{"formula": "Ti2Zr2Si3Ge", "sg": "P1", "case": "neutral interstitial oxygen atom, 32-atom supercell", "xc": "DFT (PBEsol)", "mean density of states in a window of roughly ±0.4 eV centred on EF [states/eV per atom]": 0.425}
{"formula": "Sc3C2F(11-20) slab", "sg": "P-3m1", "case": "thickness t = 5.0 Å", "xc": "rSCAN", "calculated bandgap energy [eV]": 0.44}
{"formula": "rutile VO2", "sg": "P4_2/mnm", "case": "nitrogen substitutional on oxygen, 1-in-16 replacement", "xc": "DFT (PBEsol)", "ΔE_sub [eV]": 3.12}
{"formula": "LuYO3(11-20) slab", "sg": "P3m1", "case": "thickness t = 7.3 Å", "xc": "r2SCAN meta-GGA", "EA [eV]": 1.44}
{"formula": "PtSnZr2S8", "sg": "C2/m", "xc": "DFT (PBEsol)", "remark": "doubtful: it includes the strain energy of another functional's geometry", "ΔE_mix vs. Imma ZrSnS4 and Imma ZrPtS4 [meV/atom]": -9.097}
{"formula": "NiCoSi4(11-20) slab", "sg": "R-3m", "case": "thickness t = 5.7 Å", "xc": "MACE-MPA-0 (machine-learned potential)", "γ_surf [J m⁻²]": 1.40}
{"formula": "In2CS", "sg": "R3m", "case": "neutral vacant sulfur site, 28-atom supercell", "xc": "DFT (PBEsol)", "calculated widest gap in the density of states around EF [eV]": 0.303, "calculated energy gap between occupied and unoccupied states [eV]": 0.303}
{"formula": "Al6TaTi", "sg": "P4/mmm", "case": "tungsten substitutional on titanium, (001)-oriented, in-plane biaxial strain of +1%, 1 of 4 sites doped", "xc": "DFT (PBEsol)", "mean density of states in a window of roughly ±0.4 eV centred on EF [states/eV per atom]": 0.279}
{"formula": "AlGaInAs3(010) slab", "sg": "Imm2", "case": "thickness t = 6.2 Å", "xc": "DFT (PBE)", "γ_surf [J m⁻²]": 0.60}
{"formula": "Zr3MgSi4", "sg": "Imm2", "xc": "DFT (PBE)", "a [Å]": 3.848, "b [Å]": 7.513, "cell length c [Å]": 9.875, "theoretical density [g/cc]": 4.773, "⟨dNN⟩ [Å]": 2.580, "mean Mg–neighbor distance (7 nearest neighbors) [Å]": 2.845}
{"formula": "MoTaN(100) slab", "sg": "P4/nmm", "case": "thickness t = 7.7 Å", "xc": "DFT (PBE)", "electron work function [eV]": 3.95}
{"formula": "Ni5Pt3Si8", "sg": "Pm", "case": "palladium substitutional on nickel (site 2 of 5), with 20% palladium", "xc": "r2SCAN meta-GGA", "mean density of states in a window of roughly ±0.4 eV centred on EF [states/eV per atom]": 0.278}